DFT results

Task: estimate the PBEsol result for FePtPd$_{2}$Ni$_{4}$ (P4mm).
Answer: electronic density of states near the Fermi level (within about 0.4 eV) 1.205 states/eV per atom, spin polarisation in the vicinity of the Fermi level -41.89 % and maximum local spin moment 2.938 μB

Q: What does HSEsol give for the (11-20) surface of Al2NP (P3m1) (7.0 Å film)?
A: The ionisation energy is 5.9 eV.

Q: What does HSE06 give for a (11$\bar{2}$0)-oriented Hg$_{2}$SSe surface (P3m1) (8.5 Å film)?
A: The calculated E$_{gap}$ is 1.6 eV.

Q: What does PBE give for a (0001)-oriented Mn$_{3}$Ir surface (P6$_{3}$/mmc) (8.0 Å film) (remark: doubtful)?
A: The electronic density of states near the Fermi level (within about 0.2 eV) is 1.220 states/eV per atom.

Task: estimate the PBE result for a (010)-oriented W$_{2}$GeSi$_{3}$ surface (Amm2) (9.2 Å film).
Answer: avg. NN distance r$_{NN}$ 2.541 angstrom, film thickness (nucleus to nucleus) 7.523 angstrom and shortest nearest-neighbor distance 2.494 angstrom

Task: estimate the PBE result for a (11$\bar{2}$0)-oriented BiInAsSb surface (R3m) (4.1 Å film) (remark: doubtful: the gap is so narrow that the bands may be crossed or inverted).
Answer: calculated smallest direct gap 0.408 eV

Task: estimate the r2SCAN result for a (10$\bar{1}$0)-oriented stage-1 LiC$_{6}$ surface (7.5 Å film) (remark: doubtful: it includes the strain energy of another functional's geometry).
Answer: surface energy σ 4.0 J/m²

Task: estimate the rSCAN result for a (11-20) film of InGaN2 (about 8 Å thick (on the ordered crystal's own axes), with Bi for the outermost In).
Answer: ionisation energy 4.9 eV

Task: estimate the LDA result for a nanosheet of WMoO$_{6}$ (Pmn2$_{1}$) (1 layer) (remark: doubtful).
Answer: ionisation energy 8.5 eV

Task: estimate the PBEsol result for the (010) surface of W2C (Pbcn) (6.0 Å film).
Answer: calculated E$_{gap}$ 0.0 eV
Measurements on bulk W2C (orthorhombic, Pbcn) find a band gap of 0 eV (metallic, no gap).

Task: estimate the r²SCAN+D3(BJ) result for a sheet of 4H-SnSe2 (P63mc) (3 layers) (remark: doubtful).
Answer: ionisation energy 6.2 eV

Task: estimate the PBEsol result for a (10$\bar{1}$0)-oriented CdMnTe$_{2}$ surface (P$\bar{3}$m1) (7.3 Å film) (remark: not the ground state).
Answer: electronic density of states near the Fermi level (within about 0.2 eV) 0.340 states/eV per atom, spin polarisation in the vicinity of the Fermi level -14.56 % and maximum local spin moment 4.311 μB